First-principles data

| Formula | Space group | Case | Method | Remark | Result |
|---|---|---|---|---|---|
| Mo₁₀Ge₃Si₃ | No. 42 | -1.2% axial strain in the [100] direction | PET-OMat-S (machine-learned potential) | - | E_strain 2.516 meV atom⁻¹; stress along the uniaxial loading direction (positive for tension) -4.245 GPa |
| Mo2Se3Te | P3m1 | -1.6% biaxial strain in the (0001) plane | PBE+D3(BJ) | - | E_strain 7.261 meV atom⁻¹; average in-plane stress (tensile positive) -3.472 GPa |
| Ga₅AlN₆ | No. 156 | (0001) biaxial strain, ε∥ = -1.5%, ε⊥ = 0 | GFN1-xTB (tight binding) | - | E_strain 4.469 meV atom⁻¹; average in-plane stress (tensile positive) -3.846 GPa |
| HgZnSeTe | No. 160 | -3% uniaxial deformation along [0001], cell otherwise fixed | MACE-MPA-0 (machine-learned potential) | - | E_strain 6.326 meV atom⁻¹; stress along the uniaxial loading direction (positive for tension) -2.252 GPa |
| HfSnS₂Se₂ | No. 10 | (100) plane strained biaxially by -1.5% | PBE+D3(BJ) | - | E_strain 3.430 meV atom⁻¹; average in-plane stress (tensile positive) -1.633 GPa |
| AuCu6 | R-3m | -1% uniaxial strain along [0001] | EAM (force field) | - | E_strain 0.675 meV atom⁻¹; stress along the uniaxial loading direction (positive for tension) -1.697 GPa |
| GeSi₂ | No. 8 | -0.75% axial strain in the [001] direction | Tersoff (force field) | - | E_strain 0.474 meV atom⁻¹; stress along the uniaxial loading direction (positive for tension) -0.969 GPa |
| Ni | - | (111) plane strained biaxially by -1% | MEAM (force field) | - | E_strain 2.934 meV atom⁻¹; average in-plane stress (tensile positive) -4.419 GPa |
| Ba₂TaRuO₆ | No. 123 | -3% uniaxial deformation along [100], cell otherwise fixed | PBEsol | doubtful | E_strain 14.16 meV atom⁻¹; stress along the uniaxial loading direction (positive for tension) -11.41 GPa |
| SiC | No. 44 | (001) plane strained biaxially by -1.5% | PET-OMat-S (machine-learned potential) | - | E_strain 6.200 meV atom⁻¹; average in-plane stress (tensile positive) -6.005 GPa |
| NbSb₂ | No. 12 | (010) plane strained biaxially by -1.2% | PBE | - | E_strain 4.562 meV atom⁻¹; average in-plane stress (tensile positive) -2.597 GPa |
| brookite TiO2 | Pbca | -1.5% uniaxial strain along [010], other dimensions held | GFN1-xTB (tight binding) | - | E_strain 1.681 meV atom⁻¹; stress along the uniaxial loading direction (positive for tension) -3.767 GPa |
| MnNi₂Ge₂ | No. 63 | [010]–[100] shear strain: +1.8% | PET-OMat-S (machine-learned potential) | - | E_strain 0.642 meV atom⁻¹; tangential stress 0.809 GPa |
| CaMgFeH₆ | No. 216 | (110) plane strained biaxially by -0.75% | LDA | - | E_strain 0.556 meV atom⁻¹; average in-plane stress (tensile positive) -1.280 GPa |
| gamma-SnF₂ | - | +3% axial strain in the [001] direction | PET-OMat-S (machine-learned potential) | - | E_strain 0.951 meV atom⁻¹; stress along the uniaxial loading direction (positive for tension) 0.500 GPa |
| rhodochrosite (MnCO3) | R-3c | +1% biaxial strain in the (10-10) plane | MACE-MPA-0 (machine-learned potential) | - | E_strain 0.997 meV atom⁻¹; average in-plane stress (tensile positive) 1.445 GPa |